{"formula": "NiAl2", "sg": "I4/mmm", "xc": "DFT (r2SCAN)", "lightness (L*)": 75, "a*": 1, "b* value": 15, "C*_ab": 15}
{"formula": "Cu4Ca2GeSb3", "sg": "P-4m2", "xc": "DFT (r2SCAN)", "lightness (L*)": 69, "a*": 2, "b* value": -6, "C*_ab": 6}
{"formula": "Y4GeAs2Se", "sg": "P2/m", "xc": "DFT (r2SCAN)", "lightness (L*)": 66, "a*": 0.00, "b* value": 1, "C*_ab": 1}
{"formula": "BiCdSb", "sg": "C2/m", "xc": "r2SCAN+rVV10", "lightness (L*)": 92, "a*": 0.00, "b* value": 3, "C*_ab": 3}
{"formula": "AlPt5Nb", "sg": "P4/mmm", "xc": "DFT (r2SCAN)", "lightness (L*)": 81, "a*": 0.00, "b* value": -5, "C*_ab": 5}
{"formula": "ZnCu6Y2", "sg": "P-3m1", "xc": "DFT (r2SCAN)", "lightness (L*)": 84, "a*": 1, "b* value": 9, "C*_ab": 9}
{"formula": "SrLa3Mg4", "sg": "Pmmm", "xc": "DFT (r2SCAN)", "lightness (L*)": 80, "a*": -2, "b* value": 5, "C*_ab": 5}
{"formula": "MgPdGa", "sg": "Pnma", "xc": "DFT (r2SCAN)", "lightness (L*)": 84, "a*": -2, "b* value": 16, "C*_ab": 16}
{"formula": "PdNb2Ta7", "sg": "P-1", "xc": "DFT (r2SCAN)", "lightness (L*)": 81, "a*": 3, "b* value": 6, "C*_ab": 7}
{"formula": "TaMn4Ir", "sg": "F-43m", "xc": "DFT (r2SCAN)", "lightness (L*)": 82, "a*": 1, "b* value": 4, "C*_ab": 4}
{"formula": "Ca2Ni2Al", "sg": "C2/c", "xc": "DFT (r2SCAN)", "lightness (L*)": 82, "a*": -1, "b* value": 6, "C*_ab": 6}
{"formula": "MnTiSc2Si2", "sg": "P-4m2", "xc": "DFT (r2SCAN)", "lightness (L*)": 75, "a*": -1, "b* value": 2, "C*_ab": 2}